First-principles data

compound; symmetry; method; result; experiment
NiPt; Cmm2; r2SCAN meta-GGA; "average Bader volume of Ni 10.5 Å3; average Bader volume of Pt 16.0 Å3"; -
Ag4AuO4; I4/m; r2SCAN meta-GGA; ρλ figure of merit along the worst transport axis 56.9 ×10⁻¹⁶ Ω m²; -
W2Cr3Si; R-3m; r2SCAN meta-GGA; "Im ε_inter at ħω = 3 eV 22; Im ε_inter at ħω = 5 eV 15"; -
TaV6W5; Immm; r2SCAN meta-GGA; "Ta 5d electron count per atom (filled states) 4.1; occupied Ta 5d band center relative to the Fermi level -1.99 eV; V 3d electron count per atom (filled states) 3.9; occupied V 3d band center relative to the Fermi level -1.55 eV; W 5d electron count per atom (filled states) 5.1; occupied W 5d band center relative to the Fermi level -2.16 eV"; -
CeCu2NpO2S2; P4mm; r2SCAN shifted to the HSE06 gap; "theoretical absorption onset relative to the band gap 0.35 eV; direct optical absorption onset E_onset at 10 μm⁻¹ 3.12 eV; direct optical absorption coefficient α at λ = 589 nm 0.00 per μm; maximum theoretical PV efficiency for a 0.5-micrometer-thick absorber (direct absorption only) 12.1 %"; -
LiMn5CoP4; Amm2; HSE06 hybrid DFT; theoretical bandgap energy 0.00 eV; -
Sr3Pd6PtB2; R-3m; r2SCAN meta-GGA; "B quadrupolar coupling constant CQ (absolute value) 0.416 MHz; position of the highest-frequency peak in the boron NQR spectrum 0.208 MHz"; -
BaLuAgSe3; Cmcm; r2SCAN+rVV10; theoretical minimum direct band gap 1.89 eV; -
barium monoferrite; P6_322; r2SCAN+U; "ΔE_hull 31 meV/atom; crystal density 4.56 g/cm3"; BaFe2O4 (hexagonal, P63/mmc): density 4.78 g/cm³ (298 K, X-ray)
Sr2NiPaO6; C2/m; r2SCAN+U; Weiss temperature θW 6.7 K; -
Cu2ZrSe3; C2/m; r2SCAN meta-GGA; "C44 18.6 GPa; C55 24.0 GPa; C66 21.6 GPa; C15 16.1 GPa; C25 8.6 GPa; C35 8.5 GPa"; -
Ti4MoCu; P4/mmm; r2SCAN meta-GGA; formation energy per atom -0.02 eV atom⁻¹; -